reaction MoO2(acac)2* → MoO2(acac)* + acac* on Mo(110) precovered with 3.4 C2H5 per nm², 1.75 nm² cell, acac: acetylacetonate by rev-vdW-DF2 (remark: this method missed its lab check on clean surfaces' barriers; the barrier may be far too high, as the path may not begin at the reactant's lowest pose; the barrier may be far too high, as the top wasn't joined to the reactant; no saddle, as the path falls straight to the products) => peak energy of the proposed reaction pathway with respect to the adsorbed reactant 0.58 eV, E_a,app along the proposed path (gas-phase reactant as reference) -4.46 eV
reaction Al(MeCp)I* → Al(MeCp)* + I* on Al-terminated D023-ZrAl3(110) by optB88-vdW//rev-vdW-DF2 (remark: the same calculation in rev-vdW-DF2 missed its lab check; no saddle was found on the path) => peak energy of the proposed reaction pathway with respect to the adsorbed reactant 0.00 eV